Simulation summary

α-cristobalite SiO2 (101) with silanol number α_OH = 4.9 nm⁻² (single silanols), surface O atom (bonded to H and Si, and to Zn of the adsorbate; donating an H bond to O; level with the adsorbate-free surface's top heavy atom) beside the adsorbed product of the step O-ZnMe* + O3 → O-Zn(OOOMe)* (earlier: ZnMe2 binds at O-H and loses Me as CH4), coverage = 0.61/nm2 by PBEsol ΔSCF on r2SCAN+rVV10 geometries (remark: its lab check passed, but had no case like this; the product may have lower forms) => O 1s core ionization energy (relative to the vacuum level of the surface with no adsorbate, calibrated using one experimental peak) 539.30 eV, XPS chemical shift of O 1s from the substrate component 1.36 eV
F-terminated Ge(100)-(2×1) (one F per dimer atom), etch step (*Ge)2(*GeF)GeF + H2O(g) + H2O(g) → (*Ge)2(*GeF)Ge(OH) + HF(g) + H2O(g) (H2O replacing F, with a second H2O as the proton's relay), computational cell spanning 1.28 nm² in the surface plane by transition-state theory on r2SCAN+rVV10 (remark: this method missed its lab check on barriers; the products lie above the transition state) => base-10 logarithm of the first-order rate constant in s⁻¹ for reaction of the adsorbed reactant at 25 °C 7.6, base-10 logarithm of the first-order rate constant in s⁻¹ for reaction of the adsorbed reactant at 250 °C 9.4, base-10 logarithm of the first-order rate constant in s⁻¹ for reaction of the adsorbed reactant at 600 °C 10.2
a-Ga-Zn-O (cation ratio Ga:Zn = 5:1), Zn atom (bonded to 4 O; 3.65 Å from the defect) at an O vacancy holding one H (charge +1; as H on metal; the missing O was bonded to 3 Ga; nearest metals Ga at 1.8 Å, Ga at 2.3 Å, Ga at 3.1 Å, Zn at 3.1 Å and Ga at 3.5 Å) by r2SCAN (remark: such values missed their lab check; a learned potential made the glass) => ⁶⁷Zn quadrupolar coupling constant C_Q 30.1 MHz, quadrupole asymmetry parameter η 0.56
cubic diamond (carbon), substitutional iodine atom, charge state +2, 1 unpaired electron, free-carrier scattering neglected, defect concentration 1 × 10²⁰ cm⁻³ by r2SCAN + T-matrix and Boltzmann transport (remark: this method missed its lab check on dopants that give free carriers; leaves out scattering by the defect's spin or reorientation) => reduction in lattice thermal conductivity at 300 K 86 %, additional thermal resistivity at 300 K 2.7 m K/kW